Calculated properties

With DFT-r2SCAN, we obtain for an O atom (bonded to 2 Ga and 1 Zn; 2.66 Å from the defect) at an O vacancy (charge 0; the missing O was bonded to 2 Ga and 2 Zn; nearest metals Ga at 1.2 Å, Zn at 1.8 Å, Zn at 1.9 Å, Ga at 2.6 Å and Ga at 2.9 Å) in amorphous InGaZnO4 of low density (5.53 g/cm³) (remark: not checked against measurements; a learned potential made the glass; with the core hole its sign may differ) an O 1s BE shift (initial state only) vs. mean O BE of the defect-free film of 0.51 eV and an initial-state O 1s core-level shift (CLS) from the same atom's binding energy in the pristine structure of 0.26 eV.
Calculations on the gas-phase protolysis Ir(acac)(CO)2 + HI → IrI(CO)2 + Hacac (Hacac: acetylacetone (enol), acac: acetylacetonate) with ωB97M-V//ωB97X-D3(BJ) (remark: this method missed its lab check on transition metals' reaction enthalpies) yield a ΔH_rxn at 298 K of 67.2 kJ mol⁻¹, a Gibbs free energy of the products relative to the reactants at 100 °C and 1 bar of 44.8 kJ mol⁻¹, a Gibbs free energy of the products relative to the reactants at 200 °C and 1 bar of 38.8 kJ mol⁻¹, a Gibbs free energy of the products relative to the reactants at 300 °C and 1 bar of 32.9 kJ mol⁻¹ and a Gibbs free energy of the products relative to the reactants at 400 °C and 1 bar of 27.2 kJ mol⁻¹.
Calculations on a 180° wall with an (100) wall plane in the polar o-phase (Pca2_1) of ZrO2 (at +1% equibiaxial strain across the polar axis, tetragonal pattern retained and polar layers in register) with r²SCAN+rVV10 yield a Zr mean bond length (domain interior) of 2.170 Å, a mean bond length d_av of Zr in the domain-wall layer of 2.168 Å and a mean Zr bond length at the transition state for domain-wall motion of 2.181 Å.
With rev-vdW-DF2, we obtain for NH3/Ru(0001) (remark: this method missed its lab check on binding energies) an adsorption Gibbs free energy ΔG_ads(T, p) at T = 200 °C and p = 10 Pa, harmonic approximation of -0.06 eV, an adsorption Gibbs free energy ΔG_ads(T, p) at T = 300 °C and p = 10 Pa, harmonic approximation of 0.16 eV and an adsorption Gibbs free energy ΔG_ads(T, p) at T = 400 °C and p = 10 Pa, harmonic approximation of 0.37 eV.
Calculations on the decomposition AlI4* → AlI3* + I* over Al-terminated γ-TiAl(110) with rev-vdW-DF2 (remark: this method missed its lab check; a reactant or product has no intact minimum) yield a transition-state energy relative to the adsorbed reactant of 0.04 eV.
With LAK on r²SCAN geometries, we obtain for an O atom (bonded to 4 In; 3.46 Å from the defect) at interstitial H (charge -1; as a hydroxyl; nearest metals Ga at 2.7 Å, In at 2.7 Å, In at 2.8 Å, In at 2.9 Å and In at 3.1 Å) in a-InGaZnO (In:Ga:Zn = 2:2:1) (remark: such values missed their lab check; a learned potential made the glass; metals trap two of the electrons, and in HSE06 such forms are almost never as stable as charge +1) a NQCC C_Q for ¹⁷O of 2.65 MHz.
Calculations on Al on Zr's site next to interstitial H in HfZrO4 (Pc) (polar orthorhombic phase, Hf and Zr in alternate (001) planes, charge -2, atom: Hf with 1 H at 1.99 Å and 7 O at 2.03 to 2.36 Å, 2.0 Å from the defect) with DFT-r2SCAN yield a net Bader charge on Hf in the ground state of 2.58 e and a Bader charge difference Δq of Hf (defective minus pristine crystal) of -0.08 e.
With CCSD(T)//ωB97X-D3(BJ), we obtain for the gas-phase dissociative ionization e⁻ + YEtCl2 → YCl2 + C2H5⁺ + 2 e⁻ (remark: not checked against measurements) a thermodynamic threshold (T = 0 K) of 10.91 eV.
Calculations on the elementary step CHC* + * → C2* + H* on RuAl(100) with Al termination with optB88-vdW//rev-vdW-DF2 (remark: not checked against measurements) yield a surface reaction energy ΔE, each adsorbate in its own cell of 0.20 eV.
With ωB97M-V/SMD//B3LYP-D4, we obtain for the aqueous cleavage of the Si-H bond of SiH-H on an edge of a ten-atom cage cut from silicon and capped with H, as on a (100) face (a cluster model of silicon) by HF (3 additional explicit water molecules, 1 M etchant, associative mechanism) (remark: this method missed its lab check) a largest free energy barrier at 25 °C measured from the reactants or any preceding minimum of 79.8 kJ mol⁻¹, a log10(k_Eyring/s⁻¹) per bond at 25 °C with 1 mol/L etchant of -1.2 and a per-bond log_10(k_TST/L mol⁻¹ s⁻¹) at 25 °C in the dilute limit of -1.2.
Calculations on an ordered monolayer of the carboxylic acid C13H26O2 (R-COOH → RCOO* + H*, R = dodecyl, H* on a surface anion) on bare monoclinic HfO2(001) with r²SCAN+rVV10 on rev-vdW-DF2 geometries (remark: not checked against measurements; a small difference, which magnifies errors; at one density or more, includes a rearrangement of the surface) yield an incremental reaction energy per added molecule (2.53 → 3.79 nm⁻², negative if exothermic) of -3.4 eV.
With DFT-r2SCAN, we obtain for a free-standing [010] NW (diameter 0.57 nm) of TiSi2 (titanium silicide) (Fddd, no. 70) (bulk lattice parameters ordered a < b < c, periodic unit Ti5Si10 with 15 atoms) (remark: partly reconstructed from the ideal cut) an average relaxation-induced bond strain with respect to the ideal as-cut geometry of 3.7 % and a maximum wire width measured from nucleus to nucleus of 4.9 Å.
With r²SCAN + T-matrix, we obtain for antimony on a lattice site in cubic diamond (C) (uncharged, spin magnetic moment 1 μ_B) (remark: not checked against measurements; leaves out scattering by the defect's spin or reorientation; rough, as its electronic state depends on the k-points; the force constants are rough; sensitive to a small gap between the defect's levels) a phonon-scattering resonance frequency f_res of 5.4 THz.
With HISS, we obtain for amorphous gallium zinc oxide (Ga:Zn = 1:2 in atomic ratio) with interstitial oxygen (site giving a peroxo group in the 0 state, bound through one O to two Zn at 1.92 and 2.08 Å and through the other to Ga at 1.88 Å and Zn at 2.03 Å) (remark: a learned potential made the glass; not checked against measurements, and a related check on crystals missed; one site in one model; includes a lasting rearrangement of the glass) a (0/2−) defect level below the bottom of the conduction band of 1.62 eV and a (0/2−) defect level above the top of the valence band of 1.83 eV.
Calculations on an isolated neutral Zn–Zn atom pair (lowest state found, E(AB) − E(A) − E(B)) with scalar-relativistic PBE0 (remark: not checked against measurements) yield a pair interaction energy at an interatomic distance of 1.2 Å of 39.99 eV, a pair interaction energy at an interatomic distance of 1.3 Å of 25.96 eV, a pair interaction energy at an interatomic distance of 1.4 Å of 17.25 eV, a pair interaction energy at an interatomic distance of 1.5 Å of 11.51 eV, a pair interaction energy at an interatomic distance of 1.6 Å of 7.760 eV and a pair interaction energy at an interatomic distance of 1.8 Å of 3.594 eV.
Calculations on V_O defect in amorphous In2O3 (Δμ = 0 relative to ½O2, E_F = CBM, sample 2 with 180 atoms) with DD-PBE0 (remark: a learned potential made the glass; not checked against measurements) yield a ΔE_f of the most stable configuration among the sites, q = +2 of 1.59 eV and a ΔE_f of the most stable configuration among the sites, q = 0 of 2.24 eV.
Calculations on the Σ7 (321) twin boundary in B20 CoSi with DFT-r2SCAN (remark: not checked against measurements) yield a GB energy of 1.425 J m-2 and a V_exc per unit area of 0.27 Å.
With r²SCAN with HSE06 band edges, we obtain for Cl on O's site in ferroelectric LiTaO3 (R3c) (with the pure elements as reservoirs) (remark: not converged with the cell's size; not checked against measurements) a defect formation energy with E_F halfway between the VBM and CBM of 2.28 eV and a stable charge state q at midgap E_F of 1 e.
Calculations on bis(ethylcyclopentadienyl)ruthenium adsorbed on a full inhibitor layer of acetic acid (bound by AcOH + OH* → C2H3O2* + H2O; 3.4 per nm²), less one molecule per cell, on amorphous WO3 with 4.1 OH per nm² (a model of tungsten's native oxide) (1.46 nm² cell) with r²SCAN+rVV10 (remark: not checked against measurements; its electronic state is in doubt; one patch of a glass that a learned potential made) yield an adsorption energy of the intact molecule, negative when bound of -1.00 eV.
With PBE0-D3(BJ), we obtain for the gas-phase reaction RuCpMe(CO)2 → RuCpMe(CO) + CO (remark: this method missed its lab check) a bond dissociation enthalpy, ΔH_298 of 223.2 kJ mol⁻¹ and an entropy of reaction at 298 K and 1 bar of 168 J/(mol K).
With HSE06 (partly with r²SCAN force constants) + T-matrix and Boltzmann transport, we obtain for an erbium-for-gallium substitution in monoclinic Ga2O3 (Ga(oct) site, charge state 0, [defect] = 1 × 10²⁰ cm⁻³, directional average) (remark: the same calculation in r2SCAN missed its lab check) a phonon thermal conductivity at 200 K of 19.1 W m⁻¹ K⁻¹, a phonon thermal conductivity at 400 K of 9.61 W m⁻¹ K⁻¹ and a phonon thermal conductivity at 600 K of 6.61 W m⁻¹ K⁻¹.
Calculations on an As dangling bond (backed by one Al, one Ga and one In) with added F near the interface of Al2O3 on As-terminated In0.5Ga0.5As(001) (0.8 Å from interface 2 on the In0.5Ga0.5As side, bottom As-terminated In0.5Ga0.5As(001) surface in contact with Al2O3) with DFT-r2SCAN (remark: one site in one model; the site was built around H, so may be tight; a lower structure may be missing; the passivant doesn't stay bonded at the defect; the defect moves or rebonds away from this site; not checked against measurements) yield an E_bind of F (isolated-atom reference, positive = stable against loss of the atom), same charge -1 with and without the atom of 4.79 eV and a binding energy relative to an isolated F atom with the Fermi level at the conduction band minimum of In0.5Ga0.5As (positive = bound) of 4.81 eV.
Calculations on the band of the P-H stretch of PH2 bonded to Si (2 modes per cell) at the reacting site after the step PH3(g) → PH2* + H* (at two bonded surface atoms (bare Si and bare Si)) on Si(110) with adsorbed H covering the rest of the surface (A_cell = 1.3 nm²) with r²SCAN+rVV10 (remark: the product may have lower forms) yield a d_avg of the bonds involved in the stretching mode of 1.419 Å and a longitudinal interatomic force constant (Cartesian IFC) of the bond of 19.9 eV/Å².
Calculations on a complex of interstitial oxygen and interstitial oxygen in α-quartz SiO2 (charge -1, spin 1/2, about C1 symmetry, nucleus: Si with 4 O at 1.61 to 1.62 Å, 2.92 Å from the atom with the most spin) with r²SCAN on HSE06 geometries (remark: the isotropic part lacks core polarization) yield a ²⁹Si isotropic hyperfine coupling constant of 1.52 MHz and a ²⁹Si anisotropic hyperfine parameter b (with A∥ = a + 2b) of -0.56 MHz.